Simulation summary

Within r²SCAN+rVV10, isopropanol adsorbed on methylated amorphous SiO2 (a model of SiOCH), with 2.8 Si-CH3 and 1.4 OH per nm² (1.45 nm² cell) (remark: not checked against measurements; one patch of a glass that a learned potential made; the slab may have a lower form) is found to have an energy of molecular adsorption, with negative values meaning bound of -0.84 eV.